Ba₂ZrTiO₆ (Amm2, No. 38), under biaxial strain of +2% in the (100) plane, other dimensions fixed by GGA-PBE => strain-induced change in total energy 8.547 meV per atom, mean in-plane normal stress in the tension-positive convention 4.447 GPa